compound & case & functional & remark & isotropic ¹⁷O HFCC [MHz] & axial component of the ¹⁷O hyperfine tensor, (A∥ − A_iso)/2 [MHz] & N↑ − N↓ in the atom's Voronoi cell [electrons] \\
\hline
monoclinic hafnium dioxide & Ca_{Hf}–S_{O} complex, charge -1, spin 1/2, on the O site with 3 Hf at a mean 2.08 Å, about C1 symmetry, nucleus: O with 3 Hf at 2.08 to 2.15 Å, 2.57 Å from the atom with the most spin & DD-PBE0 on HSE06 geometries & this charge is never the stable one & -7.17 & -5.02 & 0.029 \\